{"formula": "α-quartz silicon(IV) oxide", "case": "iridium-on-silicon substitution, spin magnetic moments of 2 and 1 μB in charge states -3 and -4, respectively", "xc": "HISS", "remark": "the spin is unsure; an unsure charge correction", "mass-weighted lattice relaxation ΔQ between the -3 and -4 charge states [amu^½ Å]": 2.51, "largest single-atom relaxation between charge states -3 and -4 [Å]": 0.19}
{"formula": "monoclinic indium gallium zinc oxide", "sg": "#10", "case": "aluminum-on-zinc substitution adjacent to an indium vacancy, Ga and Zn ordered in rows, charge -1, spin 1/2, on the In site with 6 O at a mean 2.19 Å, about Cs symmetry, nucleus: Ga with 5 O at 1.87 to 2.17 Å, 3.7 Å from the atom with the most spin, mean of 2 alike", "xc": "HSE06 hybrid DFT", "remark": "the isotropic part lacks core polarization", "isotropic hyperfine parameter a(⁶⁹Ga) [MHz]": -2.84, "dipolar hyperfine coupling T(⁶⁹Ga) (A∥ = A_iso + 2T) [MHz]": 0.38}
{"formula": "a-Si2N2O with NH2, OH and NH surface densities of 1.7, 3.4 and 3.4 nm⁻²", "case": "reaction N-H* + MoCl5 → N-MoCl4* + HCl, simulation cell cross-section 1.18 nm²", "xc": "optB88-vdW//r²SCAN+rVV10", "remark": "r2SCAN+rVV10 missed its lab check on barriers; its edge-sharing tetrahedra may be unusually reactive; one patch of a glass that a learned potential made; the slab has a lower form", "apparent barrier (transition state vs. separated reactants) [eV]": -0.51}
{"formula": "β-trisilicon tetranitride", "case": "rhenium-on-silicon substitution, spin magnetic moments of 2 and 1 μB in charge states -5 and -6, respectively", "xc": "HSE06 hybrid DFT", "remark": "an unsure charge correction", "charge-state transition level (6−/5−) referenced to the VBM [eV]": 5.53, "charge-state transition level (6−/5−) under the CBM [eV]": 0.24}
{"formula": "amorphous HfO2 with 6.7×10¹⁴ OH/cm²", "case": "SiH4 adsorbed, at a gas pressure of 10 Pa, in a 1.19 nm² simulation cell", "xc": "transition-state theory on ωB97M-V//r²SCAN+rVV10", "remark": "not checked against measurements; one patch of a glass that a learned potential made", "log10 θeq of the intact molecule at 250 °C, neglecting reactions": -6.4}
{"formula": "gaseous LaCl2(SH)", "case": "name: dichloro(sulfanyl)lanthanum", "xc": "PBE0-D3(BJ)//ωB97X-D3(BJ)", "remark": "not checked against measurements", "vertical ionization potential [eV]": 9.71, "ionization energy (adiabatic) [eV]": 8.81, "EA (vertical) [eV]": 1.31, "EA_adiab [eV]": 1.39, "vertical detachment energy of the anion [eV]": 1.50}
{"formula": "reactant-complex minimum on the gas-phase potential energy surface for the oxidative addition Co(CO)3 + SiH2Cl2 → Co(SiH2Cl)Cl(CO)3", "case": "2S+1 = 2", "xc": "ωB97M-V//ωB97X-D3(BJ)", "remark": "not checked against measurements", "ΔH(298 K) relative to separated reactants [kJ/mol]": -59.0}
{"formula": "pristine Ru(0001)", "case": "band of the C-H stretch of CH3 bonded to N (the higher in wavenumber of 2 such; 2 modes per cell) at the reacting site before the step NMe2* + H* → HNMe2 (earlier: HNMe2 dissociates at a bond to H), supercell cross-section 1.0 nm²", "xc": "r²SCAN+rVV10", "remark": "such values missed their lab check in r2SCAN+rVV10", "harmonic wave number of the lowest-energy mode in the band [cm-1]": 2977, "harmonic wavenumber of the highest mode in the band [cm-1]": 2983}
{"formula": "the C11b MoSi2(110) / 7 atomic planes of Ta-terminated rock-salt TaN(111) / C11b MoSi2(110) junction", "case": "listed from the bottom up, matched at 3:7:3 surface cells, strained by up to 3.3%, each crystal's close-packed rows turned from the last one's by 19° then 19°", "xc": "r²SCAN + Landauer transport", "remark": "this method missed its lab check on sharp joins of pure metals; an idealized interface; sensitive to the cell, as the crystal has few channels; a lower structure may exist", "Sharvin-corrected specific resistance [fΩ m²]": 12.9, "average electron reflection coefficient [%]": 60.1, "Landauer conductance per unit area [×10¹⁵ S/m²]": 0.04671}
{"formula": "Si(100)-(2×1) slab fully H-capped at the dimers, one H per dimer atom", "case": "etch step (*Si)SiCl3 + Cl(g) → *Si• + SiCl4(g) (Cl• breaking the last Si-Si back bond; once the site has reacted with 2 HCl), 1.18 nm^2 surface supercell", "xc": "RPBE//r²SCAN+rVV10", "remark": "not checked against measurements; without the halogen atom's spin-orbit coupling", "reaction energy from the separated reactants to the separated products [eV]": -3.11}
{"formula": "P–Zr pair (neutral atoms, isolated)", "case": "lowest state found, referenced to the free atoms", "xc": "scalar-relativistic CCSD(T)", "remark": "not checked against measurements", "E_int at R = 1.2 Å [eV]": 46.97, "E_int at R = 1.3 Å [eV]": 30.17, "E_int at R = 1.4 Å [eV]": 18.93, "E_int at R = 1.5 Å [eV]": 11.11, "E_int at R = 1.6 Å [eV]": 5.708, "E_int at R = 1.8 Å [eV]": -0.587}
{"formula": "AlMe3 adsorbed on fluorinated MgO(111), with 13.1 bridging F per nm²", "case": "adsorbed without dissociation, 1.09/nm²", "xc": "rev-vdW-DF2//r²SCAN+rVV10", "remark": "not checked against measurements; counts from the monomer, though the vapour can be largely dimers", "adsorption energy (negative if bound) [eV]": -0.35}
{"formula": "hydroxylated α-Al2O3(0001) surface with 15.3 bridging OH groups per nm²", "case": "band of the O-H stretch of OH bonded to two Al (the lower in wavenumber of 2 such; one mode per cell) at the reacting site before the step O-H* + SiMe3(NMe2) → O-SiMe3* + HNMe2, supercell cross-section 1.4 nm²", "xc": "DFT (PBEsol)", "remark": "not checked against measurements; rough, from few k-points", "IR intensity per cell summed over both in-plane directions [km/mol]": 27}
{"formula": "the reaction cyclo[C(CHCH3)CHCHCHCH]* → cyclo[C(CHCH2)CHCHCHCH]* + H* on Ir(111)", "xc": "optB88-vdW//rev-vdW-DF2", "remark": "not checked against measurements", "reaction energy at infinite separation of the adsorbed species [eV]": -0.03}
{"formula": "pristine Mo(110)", "case": "diethyl disulfide adsorbed, simulation cell cross-section 1.12 nm²", "xc": "rev-vdW-DF2//r²SCAN+rVV10", "remark": "this method missed its lab check on desorption", "non-dissociative adsorption energy (negative if bound) [eV]": -2.19}
{"formula": "acetylacetone (enol) adsorbed on bare monoclinic ZrO2(-111)", "case": "coverage 0.75 per nm², intact", "xc": "rev-vdW-DF2//r²SCAN+rVV10", "remark": "at best metastable, as a reacted form is lower in r2SCAN+rVV10", "adsorption energy (negative if bound) [eV]": -1.37}
{"formula": "wurtzite GaN with La on 33.3% of the cation sites", "case": "(0001) film at -2% biaxial strain, one quasi-random Ga32La16N48 cell, single domain", "xc": "r²SCAN+rVV10", "remark": "functionals disagree widely", "piezoelectric tensor component e33 at fixed internal coordinates [C m⁻²]": -1.08, "internal-strain contribution to the piezoelectric constant e33 [C m⁻²]": 1.33}
{"formula": "gallium zinc oxide (amorphous, 1 Ga per 1 Zn)", "case": "36 Zn atoms, defect-free, melt-quenched sample 2", "xc": "r2SCAN meta-GGA", "remark": "not checked against measurements; a learned potential made the glass", "average initial-state Zn 1s binding energy shift of the 30 atoms coordinated by 4 O, relative to the average over all Zn atoms [eV]": 0.00, "average initial-state Zn 1s binding energy shift of the 5 atoms coordinated by 5 O, relative to the average over all Zn atoms [eV]": -0.16}
{"formula": "wurtzite Al0.83Sc0.17N doped with 12.5% In on the cation sites", "case": "0 GPa, Al34Sc8In6N48 quasirandom supercell, single configuration", "xc": "r²SCAN+rVV10", "volume per cation [Å³]": 23.04, "c/a lattice parameter ratio": 1.581, "average internal parameter u": 0.3854}
{"formula": "hexagonal lanthanum(III) oxide", "case": "interstitial hydrogen adjacent to interstitial hydrogen, charge -1, spin 1/2, about C2 symmetry, nucleus: La with 7 O at 2.35 to 2.87 Å and 1 H at 2.66 Å, 4.78 Å from the atom with the most spin, mean of 2 alike", "xc": "HSE06 hybrid DFT", "remark": "this charge is never the stable one; the isotropic part lacks core polarization", "¹³⁹La A-tensor principal component (smallest in magnitude) [MHz]": 18.1, "principal ¹³⁹La hyperfine coupling of second-largest magnitude [MHz]": 18.1, "eigenvalue of the ¹³⁹La hyperfine interaction tensor with the largest absolute value [MHz]": 27.6}
{"formula": "the gas-phase dissociation IrH(PF3)4⁻ → IrH(PF3)3⁻ + PF3", "xc": "ωB97M-V//ωB97X-D3(BJ)", "remark": "not checked against measurements", "0 K dissociation energy [eV]": 0.50}
{"formula": "indium monophosphide", "case": "oxygen-on-phosphorus substitution, charge 0, spin 1/2, about Td symmetry, nucleus: P with 4 In at 2.56 to 2.57 Å, 8.32 Å from the atom with the most spin, mean of 12 alike", "xc": "HSE06 hybrid DFT", "remark": "the isotropic part lacks core polarization", "isotropic ³¹P hyperfine coupling constant [MHz]": 24.0, "³¹P dipolar HFC A_dip (A∥ = A_iso + 2A_dip) [MHz]": 1.68}
{"formula": "unsupported 8-cation-layer Hf0.5Zr0.5O2 (110) slab cleaved from the monoclinic P21/c phase", "case": "Hf and Zr alternating plane by plane, 3 surface O swapped one-for-one for NH on each side of a cell of area 38 Å²", "xc": "PBEsol on r²SCAN+rVV10 geometries", "remark": "not checked against measurements; sensitive to the arrangement of H", "vacuum-level difference ΔE_vac between the two sides (absolute value) [eV]": 0.01}
{"formula": "cubic boron monophosphide", "sg": "#216", "case": "substitutional Cd solute on the B site at a coherent (111) twin boundary, rotational twin, q = -1, referenced to the corresponding bulk site on the polar fault's low-energy side", "xc": "PBEsol on rescaled r²SCAN geometries (VASP)", "remark": "not checked against measurements; uncertain by about 0.005 eV from the potential step across the fault", "site energy E_site in hexagonal (ABA) stacking at a distance of 1.0 Å from the central plane of the fault in the anion-face direction [eV]": -0.191, "segregation energy in a cubic-stacked layer 1.6 Å from the fault centre towards the cation face [eV]": -0.174}
{"formula": "cubic metallic rhodium", "sg": "#225", "case": "sheared along [001] on (110), cell otherwise free to relax", "xc": "r2SCAN meta-GGA", "remark": "run without spin, though a magnetic state lies lower at the highest stress; past the first instability in r2SCAN", "shear component of the Cauchy stress at an imposed shear strain of 31.5% [GPa]": 30.9}
{"formula": "gallium mononitride", "case": "aluminum-on-gallium substitution adjacent to the nitrogen self-interstitial, charge -1, C1 symmetry, local vibrational mode: the 3rd highest of 8, mostly of atoms other than the defect's N and Al", "xc": "PBEsol at r²SCAN's lattice", "remark": "may lie within the host's longitudinal optical band", "harmonic frequency ω [cm-1]": 737}
{"formula": "AlF3 (bulk)", "sg": "R-3c", "case": "etch reaction AlF3(s) + 2 NH3(g) → AlF(NH2)2(g) + 2 HF(g)", "xc": "rev-vdW-DF2//r²SCAN+rVV10", "remark": "only r2SCAN+rVV10 has a lab check's verdict", "overall reaction energy per atom removed [eV]": 4.66}